[HSE06] zinc-blende Ge₀.₅Si₀.₅, Er_Si (remark: not converged with the cell's size; a charge may not be stable; not checked against measurements): ZPL energy for electron capture by the 0 charge state = 0.71 eV, Franck–Condon shift for electron capture at charge 0 = 0.33 eV, average phonon energy for electron capture in charge state 0 = 17 meV, lower bound on the Huang–Rhys factor S for electron capture in charge state 0 = 18.9, classical NMP barrier (e⁻ capture, initial charge state 0) = 0.11 eV, vertical emission energy for radiative electron capture by the 0 state = 0.38 eV
[r2SCAN with HSE06 band edges] ordered PbZr₀.₅Ti₀.₅O₃ [R3m], In_Pb, Wyckoff 3a site, 9-fold coordinated by O, mean neighbour distance 2.77 Å (remark: this method missed its lab check on levels): E_ZPL (hole capture, initial charge -1) = 1.98 eV, Franck–Condon shift for hole capture at charge -1 = 1.02 eV, mean energy of the phonons coupled to hole capture by a centre of charge -1 = 33 meV, lower bound on the HR factor for hole capture at charge -1 = 30.6, classical activation barrier to radiationless hole capture at a centre of charge -1 = 0.23 eV, luminescence band width at 300 K for capture of a hole by the defect with charge -1 = 0.58 eV
[r2SCAN with HSE06 band edges] 4H-CSi [P6₃mc], Ag_Si, Wyckoff 2b site, 4-fold coordinated by C, mean neighbour distance 1.89 Å: E_ZPL (hole capture, initial charge -1) = 1.69 eV, Franck–Condon shift for hole capture at charge -1 = 0.22 eV, mean energy of the phonons coupled to hole capture by a centre of charge -1 = 81 meV, lower bound on the HR factor for hole capture at charge -1 = 2.7, classical activation barrier to radiationless hole capture at a centre of charge -1 = 2.49 eV, luminescence band width at 300 K for capture of a hole by the defect with charge -1 = 0.33 eV
[r2SCAN+rVV10 with HSE06 band edges] 2H-MoSe₂, Zr_Mo: E_ZPL (hole capture, initial charge -2) = 0.72 eV, Franck–Condon shift for hole capture at charge -2 = 0.01 eV, luminescence band width at 300 K for capture of a hole by the defect with charge -2 = 0.07 eV
[DD-RSH-CAM] α-Al₂O₃ [R3̄c], H_O (remark: the carriers may be the host's own; a charge may not be stable; this method missed its lab check on levels): E_ZPL (hole capture, initial charge 0) = 8.35 eV, Franck–Condon shift for hole capture at charge 0 = 2.06 eV, mean energy of the phonons coupled to hole capture by a centre of charge 0 = 114 meV, lower bound on the HR factor for hole capture at charge 0 = 18.0, classical activation barrier to radiationless hole capture at a centre of charge 0 = 4.80 eV, peak emission energy E_em for hole capture at charge 0 (if radiative) = 6.29 eV
[HSE06] sinoite (N₂OSi₂), Sr_Si: ZPL energy for electron capture by the -1 charge state = 3.73 eV, Franck–Condon shift for electron capture at charge -1 = 1.40 eV, average phonon energy for electron capture in charge state -1 = 87 meV, classical NMP barrier (e⁻ capture, initial charge state -1) = 0.97 eV, vertical emission energy for radiative electron capture by the -1 state = 2.33 eV, free-to-bound emission linewidth at 300 K (electron capture in charge state -1) = 0.85 eV
[r2SCAN with HSE06 band edges] zinc-blende CdS [F-43m], B on S's site: ZPL energy for electron capture by the +2 charge state = 1.09 eV, Franck–Condon shift for electron capture at charge +2 = 0.98 eV, average phonon energy for electron capture in charge state +2 = 22 meV, lower bound on the Huang–Rhys factor S for electron capture in charge state +2 = 45.3, classical NMP barrier (e⁻ capture, initial charge state +2) = 0.00 eV
[DD-RSH-CAM] tungstenite (S₂W) [P6₃/mmc], Bi_S (remark: this method missed its lab check on levels): ZPL energy for electron capture by the 0 charge state = 1.37 eV, Franck–Condon shift for electron capture at charge 0 = 0.10 eV, average phonon energy for electron capture in charge state 0 = 22 meV, lower bound on the Huang–Rhys factor S for electron capture in charge state 0 = 4.4, classical NMP barrier (e⁻ capture, initial charge state 0) = 4.16 eV, vertical emission energy for radiative electron capture by the 0 state = 1.28 eV
[r2SCAN+rVV10 with HSE06 band edges] sphalerite-type CdTe, substitutional vanadium on the cadmium site (remark: this method missed its lab check on levels): E_ZPL (hole capture, initial charge 0) = 0.88 eV, Franck–Condon shift for hole capture at charge 0 = 0.25 eV, mean energy of the phonons coupled to hole capture by a centre of charge 0 = 15 meV, lower bound on the HR factor for hole capture at charge 0 = 16.8, classical activation barrier to radiationless hole capture at a centre of charge 0 = 0.39 eV, luminescence band width at 300 K for capture of a hole by the defect with charge 0 = 0.27 eV
[HSE06] gamma-InSe, N_Se, Wyckoff 3a site, 3-fold coordinated by In, mean neighbour distance 2.65 Å (remark: not checked against measurements): ZPL energy for electron capture by the 0 charge state = 0.86 eV, Franck–Condon shift for electron capture at charge 0 = 0.17 eV, average phonon energy for electron capture in charge state 0 = 22 meV, lower bound on the Huang–Rhys factor S for electron capture in charge state 0 = 7.7, classical NMP barrier (e⁻ capture, initial charge state 0) = 0.69 eV, vertical emission energy for radiative electron capture by the 0 state = 0.69 eV
[DD-RSH-CAM] BN [F4̄3m], Na_B: ZPL energy for electron capture by the -1 charge state = 3.75 eV, Franck–Condon shift for electron capture at charge -1 = 0.68 eV, average phonon energy for electron capture in charge state -1 = 131 meV, lower bound on the Huang–Rhys factor S for electron capture in charge state -1 = 5.2, classical NMP barrier (e⁻ capture, initial charge state -1) = 3.42 eV, vertical emission energy for radiative electron capture by the -1 state = 3.06 eV
[HSE06] zinc-blende AlAs [F-43m], interstitial Fe (remark: a lower state may be missing; this method missed its lab check on levels): ZPL energy for electron capture by the +2 charge state = 1.72 eV, Franck–Condon shift for electron capture at charge +2 = 0.31 eV, vertical emission energy for radiative electron capture by the +2 state = 1.42 eV, free-to-bound emission linewidth at 300 K (electron capture in charge state +2) = 0.31 eV
[HSE06] trigonal Te, Wᵢ (remark: an unsure finite-size correction; a lower state may be missing; this method missed its lab check on levels): ZPL energy for electron capture by the +1 charge state = 0.37 eV, Franck–Condon shift for electron capture at charge +1 = 0.23 eV, average phonon energy for electron capture in charge state +1 = 10 meV, lower bound on the Huang–Rhys factor S for electron capture in charge state +1 = 23.8, classical NMP barrier (e⁻ capture, initial charge state +1) = 0.02 eV
[HSE06] ferroelectric orthorhombic HfO₂, Nᵢ (remark: a lower state may be missing; this method missed its lab check on levels): ZPL energy for electron capture by the 0 charge state = 3.39 eV, Franck–Condon shift for electron capture at charge 0 = 1.41 eV, vertical emission energy for radiative electron capture by the 0 state = 1.98 eV, free-to-bound emission linewidth at 300 K (electron capture in charge state 0) = 0.80 eV
[DD-RSH-CAM] rutile SnO2 [P42/mnm], In on Sn's site (remark: a lower state may be missing; this method missed its lab check on levels): ZPL energy for electron capture by the 0 charge state = 2.36 eV, Franck–Condon shift for electron capture at charge 0 = 1.36 eV, average phonon energy for electron capture in charge state 0 = 48 meV, lower bound on the Huang–Rhys factor S for electron capture in charge state 0 = 28.6, classical NMP barrier (e⁻ capture, initial charge state 0) = 0.18 eV, vertical emission energy for radiative electron capture by the 0 state = 1.00 eV
[r2SCAN with HSE06 band edges + a polaron self-interaction correction] HfZrO4 [P-1], Al on Zr's site, an ordered alloy (remark: a charge may not be stable; this method missed its lab check on levels): ZPL energy for electron capture by the 0 charge state = 4.18 eV, Franck–Condon shift for electron capture at charge 0 = 1.30 eV, average phonon energy for electron capture in charge state 0 = 50 meV, lower bound on the Huang–Rhys factor S for electron capture in charge state 0 = 26.0, classical NMP barrier (e⁻ capture, initial charge state 0) = 1.60 eV, free-to-bound emission linewidth at 300 K (electron capture in charge state 0) = 0.69 eV
[DD-RSH-CAM] wurtzite CdSe, Sn_Cd (remark: a charge may not be stable): E_ZPL (hole capture, initial charge +1) = 1.38 eV, Franck–Condon shift for hole capture at charge +1 = 0.51 eV, mean energy of the phonons coupled to hole capture by a centre of charge +1 = 21 meV, lower bound on the HR factor for hole capture at charge +1 = 24.6, classical activation barrier to radiationless hole capture at a centre of charge +1 = 0.37 eV, peak emission energy E_em for hole capture at charge +1 (if radiative) = 0.87 eV
[DD-RSH-CAM] β-N₄Si₃ [P6₃/m], La_Si (remark: the carriers may be the host's own; this method missed its lab check on levels): ZPL energy for electron capture by the 0 charge state = 4.24 eV, Franck–Condon shift for electron capture at charge 0 = 1.01 eV, average phonon energy for electron capture in charge state 0 = 100 meV, lower bound on the Huang–Rhys factor S for electron capture in charge state 0 = 10.2, classical NMP barrier (e⁻ capture, initial charge state 0) = 2.59 eV, vertical emission energy for radiative electron capture by the 0 state = 3.23 eV
[HSE06] MgO [Fm-3m], Sc on Mg's site (remark: this method missed its lab check on levels): E_ZPL (hole capture, initial charge 0) = 6.27 eV, Franck–Condon shift for hole capture at charge 0 = 1.28 eV, mean energy of the phonons coupled to hole capture by a centre of charge 0 = 78 meV, lower bound on the HR factor for hole capture at charge 0 = 16.4, classical activation barrier to radiationless hole capture at a centre of charge 0 = 4.86 eV, peak emission energy E_em for hole capture at charge 0 (if radiative) = 4.99 eV
[HSE06] cubic InP [F4̄3m], Ru_In: E_ZPL (hole capture, initial charge 0) = 0.83 eV, Franck–Condon shift for hole capture at charge 0 = 0.23 eV, mean energy of the phonons coupled to hole capture by a centre of charge 0 = 28 meV, lower bound on the HR factor for hole capture at charge 0 = 8.3, classical activation barrier to radiationless hole capture at a centre of charge 0 = 0.39 eV, peak emission energy E_em for hole capture at charge 0 (if radiative) = 0.60 eV
[r2SCAN with HSE06 band edges] alpha-Ga2O3 [R-3c], Pb on Ga's site (remark: a charge may not be stable; this method missed its lab check on levels): E_ZPL (hole capture, initial charge 0) = 3.58 eV, Franck–Condon shift for hole capture at charge 0 = 1.18 eV, mean energy of the phonons coupled to hole capture by a centre of charge 0 = 63 meV, lower bound on the HR factor for hole capture at charge 0 = 18.5, classical activation barrier to radiationless hole capture at a centre of charge 0 = 1.23 eV, luminescence band width at 300 K for capture of a hole by the defect with charge 0 = 0.70 eV
[DD-RSH-CAM] CaF₂ [Fm3̄m], Zr_Ca: E_ZPL (hole capture, initial charge +1) = 8.89 eV, Franck–Condon shift for hole capture at charge +1 = 1.67 eV, mean energy of the phonons coupled to hole capture by a centre of charge +1 = 57 meV, lower bound on the HR factor for hole capture at charge +1 = 29.5, classical activation barrier to radiationless hole capture at a centre of charge +1 = 7.78 eV, peak emission energy E_em for hole capture at charge +1 (if radiative) = 7.22 eV
[DD-RSH-CAM] ordered In₀.₁₂₅Al₀.₈₇₅N [Cm], Co_Al, atomically ordered alloy, substitution at the 4b Wyckoff site, 4 neighbouring N atoms, average site–N distance 1.89 Å (remark: this method missed its lab check on levels): ZPL energy for electron capture by the 0 charge state = 2.82 eV, Franck–Condon shift for electron capture at charge 0 = 0.74 eV, average phonon energy for electron capture in charge state 0 = 88 meV, lower bound on the Huang–Rhys factor S for electron capture in charge state 0 = 8.4, classical NMP barrier (e⁻ capture, initial charge state 0) = 1.46 eV, vertical emission energy for radiative electron capture by the 0 state = 2.08 eV
[r2SCAN+rVV10 with HSE06 band edges] cristobalite-like GeSe2 [I-42d], Sn on Ge's site: E_ZPL (hole capture, initial charge -2) = 1.82 eV, Franck–Condon shift for hole capture at charge -2 = 0.57 eV, mean energy of the phonons coupled to hole capture by a centre of charge -2 = 15 meV, lower bound on the HR factor for hole capture at charge -2 = 39.0, classical activation barrier to radiationless hole capture at a centre of charge -2 = 0.69 eV, luminescence band width at 300 K for capture of a hole by the defect with charge -2 = 0.41 eV